First-principles data

hexagonal GeO₂, complex of Ge-site Hf and O-site F, charge 0, spin 1/2, about C1 symmetry, nucleus: Ge with 3 O at 1.75 to 1.77 Å, with the most spin
functional: PBEsol on HSE06 geometries
remark: this charge is never the stable one; the isotropic part lacks core polarization
isotropic ⁷³Ge hyperfine coupling a: -499 MHz
axial ⁷³Ge hyperfine coupling b (A∥ = a + 2b): -15.4 MHz

diamond-cubic Ge (Fd3̄m), Sb–vacancy pair, at the measured lattice, charge -1, spin 1, about C3v symmetry, nucleus: Ge with 4 Ge at 2.45 to 2.48 Å, 4.26 Å from the atom with the most spin, mean of 6 alike
functional: HSE
remark: the ground state is unsure; probably depends on the cell's size; the isotropic part lacks core polarization
isotropic ⁷³Ge hyperfine coupling a: -2.96 MHz
axial ⁷³Ge hyperfine coupling b (A∥ = a + 2b): -1.11 MHz